{"formula": "indium bismuthide", "sg": "P4/nmm, No. 129", "xc": "r2SCAN+rVV10", "ΔE_f [eV atom⁻¹]": -0.03}
{"formula": "Mn₅Sc₂", "sg": "C2, No. 5", "xc": "r2SCAN", "ΔE_f [eV atom⁻¹]": -0.10}
{"formula": "iron selenide", "sg": "I4̄m2, No. 119", "xc": "r2SCAN", "ΔE_f [eV atom⁻¹]": -0.29, "observed": "FeSe (P4/nmm): formation enthalpy -75.3 kJ/mol (298 K)"}
{"formula": "Hf₃ScN₅", "sg": "P1̄, No. 2", "xc": "r2SCAN", "ΔE_f [eV atom⁻¹]": -1.95}
{"formula": "CuMn₂", "sg": "Immm, No. 71", "xc": "r2SCAN", "density [g/cc]": 7.17, "energy relative to competing phases [meV atom⁻¹]": 90, "atomisation energy per atom [eV atom⁻¹]": 3.48, "DOS at E_F [per eV per atom]": 0.40}
{"formula": "CaTlInSb2", "sg": "R-3m", "xc": "r2SCAN+rVV10", "ΔE_f [eV atom⁻¹]": -0.46}
{"formula": "Ti₃HfN", "sg": "Pmn2₁, No. 31", "xc": "r2SCAN", "magnetic moment per atom [μB per atom]": 0.00}
{"formula": "ThFe₁₂O₂₀", "sg": "F23, No. 196", "xc": "r2SCAN, by a search for non-collinear orders", "net magnetic moment (non-collinear calculation) [μB per formula unit]": 0.00}